Calculations on O6 Sb1 Sr1 Ta1 in P-31c, No. 163 with r2SCAN meta-GGA yield an electron polaron mass of 2.6 mₑ. With r2SCAN meta-GGA, we obtain for Zn4V2O9 in P-3c1 an electron polaron mass of 2.7 mₑ. With r2SCAN meta-GGA, we obtain for O5 Pb2 W1 in C2/m, No. 12 an electron polaron mass of 3.1 mₑ. With r2SCAN meta-GGA, we obtain for Pd2OF2 in I41/amd an electron polaron mass of 4.5 mₑ. With r2SCAN+rVV10 and r2SCAN, we obtain for Hf1 P2 Se6 in R3, No. 146 an electron polaron mass of 1.6 mₑ. With r2SCAN meta-GGA, we obtain for Ge2 O6 Zr1 in C2/c, No. 15 an electron polaron mass of 1.6 mₑ. Calculations on LuAlO3 in Pnma with r2SCAN meta-GGA yield an electron polaron mass of 1.2 mₑ and a hole polaron effective mass of 13 mₑ. Calculations on ordered Cd0.5Zn0.5O in Pmn21, No. 31 with r2SCAN meta-GGA yield an electron polaron mass of 0.12 mₑ. With r2SCAN meta-GGA, we obtain for Nd2 O2 Te1 in I4/mmm, No. 139 an electron polaron mass of 11 mₑ. Calculations on Cu2 Hg1 O4 in I41/a, No. 88 with r2SCAN meta-GGA yield an electron polaron mass of 1.4 mₑ. Calculations on ordered InTe0.5S2.5 in P1, No. 1 with r2SCAN+rVV10 and r2SCAN yield an electron polaron mass of 1.6 mₑ. Calculations on MgAgAs-type LuNiSb with r2SCAN meta-GGA yield an electron polaron mass of 0.68 mₑ. Calculations on orthorhombic antiperovskite Ca3GeO in Pnma, No. 62 with r2SCAN meta-GGA yield an electron polaron mass of 0.16 mₑ and a hole polaron effective mass of 0.17 mₑ. With r2SCAN+rVV10 and r2SCAN, we obtain for Ba2 Ga1 S5 Sb1 in Pnma, No. 62 an electron polaron mass of 0.81 mₑ. Calculations on Ga1 O6 Sb1 Zr1 in P42nm, No. 102 with r2SCAN meta-GGA yield an electron polaron mass of 0.69 mₑ. Calculations on wolframite-type MgMoO4 in P2/c, No. 13 with r2SCAN meta-GGA yield an electron polaron mass of 4.5 mₑ. Calculations on Ca3WO6 in P21/c with r2SCAN meta-GGA yield an electron polaron mass of 2.9 mₑ. Calculations on O8 Ta2 Zn3 in C2/c, No. 15 with r2SCAN meta-GGA yield an electron polaron mass of 1.4 mₑ. Calculations on ZrTiO4 in P21212 with r2SCAN meta-GGA yield an electron polaron mass of 22 mₑ. Calculations on Ba1 Cs1 S4 V1 in Pnma, No. 62 with r2SCAN+rVV10 and r2SCAN yield an electron polaron mass of 8.6 mₑ. Calculations on Sr3GeO in Imma with r2SCAN+rVV10 and r2SCAN yield an electron polaron mass of 0.19 mₑ and a hole polaron effective mass of 0.16 mₑ. With r2SCAN+rVV10 and r2SCAN, we obtain for C2H10As2N2O4 in C2/c, No. 15 an electron polaron mass of 4.4 mₑ. Calculations on AgCN4H4 in P-1, No. 2 with r2SCAN+rVV10 and r2SCAN yield an electron polaron mass of 5.1 mₑ. Calculations on Sr7Zr(BO3)6 in R-3 with r2SCAN meta-GGA yield an electron polaron mass of 8.4 mₑ.